First-principles data

At the optB88-vdW//rev-vdW-DF2 level, the O-transfer step from adsorbed MoO(C₆H₆) to the Mo(321) surface, MoO(C₆H₆)* → Mo(C₆H₆)* + O* (remark: this method puts whole depositions too far uphill) shows a reaction energy relative to isolated adsorbed species, without coadsorbate interactions of 0.24 eV.
According to r2SCAN+rVV10//rev-vdW-DF2, the reaction CH3C(O)NC* → CH3* + CNCO* on Co(0001) (remark: not checked against measurements) has a reaction energy relative to isolated adsorbed species, without coadsorbate interactions of 0.72 eV.
According to optB88-vdW//r2SCAN+rVV10, the reaction [C4H9O3P]H* + Hf(OtBu)4 → [C4H9O3P]Hf(OtBu)3* + tBuOH (Hf(OtBu)4 = tetrakis(tert-butoxo)hafnium) at a full inhibitor layer of butylphosphonic acid (bound by BuPO3H2 + OH* → PC4H10O3* + H2O; 3.3 per nm²), less one molecule per cell, on amorphous HfO2 with 6.7 OH per nm² (1.19 nm² cell) (remark: not checked against measurements; one patch of a glass that a learned potential made; other bonds change too) has a reaction energy from the separated reactants to the adsorbed products of -1.57 eV and a reaction energy including product desorption, relative to the separated reactants of -0.58 eV.
At the r2SCAN+rVV10//rev-vdW-DF2 level, the reaction TiCpCl2* → TiCpCl* + Cl* on Al-terminated Al3Ti(110) (remark: this method puts whole depositions too far uphill; may include the slab's own magnetism) shows a reaction energy relative to isolated adsorbed species, without coadsorbate interactions of 0.38 eV.
At the rev-vdW-DF2 level, the Langmuir–Hinshelwood step acac(a) + N₂H₄(a) → Hacac(a) + NH₂NH(a) over Ru(101̄1) (Hacac: acetylacetone (enol), acac: acetylacetonate) (remark: not checked against measurements) shows a reaction energy relative to isolated adsorbed species, without coadsorbate interactions of -0.02 eV.
At the r2SCAN+rVV10//rev-vdW-DF2 level, the reaction AlCl3F* → AlCl3* + F* on Al/Rh-terminated RhAl(110) (remark: this method puts whole depositions too far uphill) shows a reaction energy relative to isolated adsorbed species, without coadsorbate interactions of 0.63 eV.
At the optB88-vdW//rev-vdW-DF2 level, Al(acac)Cl₂* → Al(acac)Cl* + Cl* on the Al/Co-terminated CoAl(110) surface (acac: acetylacetonate) (remark: this method puts whole depositions too far uphill; the program warned about an electronic state) shows a reaction energy relative to isolated adsorbed species, without coadsorbate interactions of -0.17 eV.
At the r2SCAN+rVV10 level, the reaction N-H* + HfCpCl3 → N-Hf(C5H5)Cl2* + HCl (HfCpCl3 = trichloro(cyclopentadienyl)hafnium) at a full inhibitor layer of acetylacetone (enol) (bound by Hacac + NH2* → C5H7O2* + NH3; 3.4 per nm²), less one molecule per cell, on amorphous Si₃N₄ film surface with NH₂ and NH site densities of 4.3 and 4.3 nm⁻², respectively (1.16 nm² supercell) (remark: not checked against measurements; its edge-sharing tetrahedra may be unusually reactive; one patch of a glass that a learned potential made; the separated products may be too high; the slab has a lower form) shows a reaction energy including product desorption, relative to the separated reactants of 1.34 eV.
At the r2SCAN+rVV10//rev-vdW-DF2 level, the reaction BN* → B* + N* on Si-terminated C54-TiSi2(111) (remark: not checked against measurements; the surface itself rearranges) shows a reaction energy relative to isolated adsorbed species, without coadsorbate interactions of -0.11 eV.
At the rev-vdW-DF2 level, the H-elimination step cyclo[CH₂CH₂CH₂CH₂CH₂CH₂CHCH]* → cyclo[CH₂CH₂CH₂CHCH₂CH₂CHCH]* + H* on an Rh(111) slab (remark: not checked against measurements) shows a reaction energy relative to isolated adsorbed species, without coadsorbate interactions of 0.22 eV.
At the RPBE//rev-vdW-DF2 level, the dissociation of SiHN(C(CH₃)(NCH₃))(CH₃)* into SiN(C(CH₃)(NCH₃))(CH₃)* and H* on the Si-terminated (011) surface of MnP-type RhSi (axes b < a < c) (remark: not checked against measurements) shows a reaction energy relative to isolated adsorbed species, without coadsorbate interactions of -0.29 eV.
According to optB88-vdW//rev-vdW-DF2, the reaction CH2OH* → CHOH* + H* on W(110) (remark: not checked against measurements) has a reaction energy relative to isolated adsorbed species, without coadsorbate interactions of -0.27 eV.
At the rev-vdW-DF2//r2SCAN+rVV10 level, the reaction NH2* → NH* + H* (decomposition of an adsorbed fragment; the group's H moves to a surface C atom that is bonded to its site) at two bonded surface atoms (Si-NH2 and bare C) on 4H-SiC(112̄0), otherwise H-terminated (1.07 nm² surface cell) (remark: not checked against measurements) shows a reaction energy of 0.41 eV.
According to r2SCAN+rVV10, the reaction Si-H + H2 → Si-H + H2 of one molecule with one Si-H bond in a-Si:H with 10 at.% H (H₁₂Si₁₀₈ model) (for a typical Si–H bond of 1.5 Å, d(Si–H) = 1.50 Å and d(Si–Si) = 2.33, 2.35, 2.48 Å at the attacked Si, departing H coordinated to 1 Si) (remark: this method missed its lab check on reaction energies; a learned potential made the glass; some cells of the glass have a lower form; an exchange, so it measures only a rearrangement of the glass) has an E(reacted glass) + E(gas-phase by-product) − E(pristine glass) − E(gas-phase reactant) of 0.00 eV.
According to r2SCAN+rVV10, the reaction Si-O + H2O → Si-OH + H-O of one molecule with one Si-O bond in borosilicate glass with four B to 15 Si (modelled as Si30B8O72) (at one 1.62 Å bond picked for a low transition state, with the attacked Si bonded to 4 O, and the leaving O to 2 Si at an angle of 149° to the bond) (remark: this method missed its lab check on reaction energies; the glass is a bond-switching model) has an energy change on reaction, starting from the free gas and the gas-free glass (negative when favoured) of -0.42 eV.
At the rev-vdW-DF2 level, the reaction Ta(NH)F* → Ta(NH)* + F* on N-terminated ε-TaN(10-11) (remark: this method puts whole depositions too far uphill) shows a reaction energy relative to isolated adsorbed species, without coadsorbate interactions of 0.34 eV.
At the ωB97M-V//r2SCAN+rVV10 level, the reaction SiH4 → SiH3* + H* on non-crystalline Al₂O₃ with 7.2 surface OH groups per square nanometer (1.11 nm² supercell) (remark: not checked against measurements; one patch of a glass that a learned potential made; the slab has a lower form) shows a reaction energy from the separated reactants to the adsorbed products, with the surface annealed of 0.09 eV.
According to r2SCAN+rVV10//rev-vdW-DF2, breakdown of CH₃CH(CH₂)NC(CH₃)NC(CH₂)CH₃ already adsorbed on copper (111) into CH₃C(CH₂)NC(CH₃)N* and CH₃CHCH₂* (remark: not checked against measurements) has a reaction energy relative to isolated adsorbed species, without coadsorbate interactions of 0.49 eV.
According to rev-vdW-DF2, the reaction SiCl2CH3* → CH3* + SiCl2* on Ir(111) (remark: not checked against measurements) has a reaction energy relative to isolated adsorbed species, without coadsorbate interactions of -0.18 eV.
According to RPBE//rev-vdW-DF2, the elementary step SiH₂I* → SiHI* + H* on the Si-terminated (011) surface of IrSi (axes b < a < c) (remark: not checked against measurements) has a reaction energy relative to isolated adsorbed species, without coadsorbate interactions of -0.22 eV.
At the r2SCAN+rVV10//rev-vdW-DF2 level, the reaction CH2C(CH)O* + O* → CH2C(C)O* + OH* on Pt(111) (remark: not checked against measurements) shows a reaction energy relative to isolated adsorbed species, without coadsorbate interactions of -0.02 eV.
According to r2SCAN+rVV10, the reaction Si-C + H2 → Si-H + H-C of one molecule with one Si-C bond in amorphous SiBCN with 8 at.% H (Si₂₈B₂₄N₅₄C₈H₁₀ model) (for one representative 1.96 Å Si–C bond, attacked Si coordinated by 3 N and 1 C, leaving C by 1 B and 3 Si, at 80°, 108° and 134° to the breaking bond) (remark: this method missed its lab check on reaction energies; the glass is a bond-switching model; other bonds change too; this glass's gap and easiest reactions may be those of defects) has an energy change on reaction, starting from the free gas and the gas-free glass (negative when favoured) of 0.67 eV.
At the r2SCAN+rVV10//rev-vdW-DF2 level, the reaction TiCl4* + SiCl3* → TiCl3* + SiCl4* on Si-terminated TiSi(210) (axes b < c < a) (remark: this method puts whole depositions too far uphill) shows a reaction energy relative to isolated adsorbed species, without coadsorbate interactions of 1.41 eV.
At the r2SCAN+rVV10//rev-vdW-DF2 level, CH₃C(CH₂)CH₃* → CH₃C(CH₂)CH₂* + H* on the Mo/N-terminated β-Mo₂N(001) surface (remark: not checked against measurements) shows a reaction energy relative to isolated adsorbed species, without coadsorbate interactions of -0.35 eV.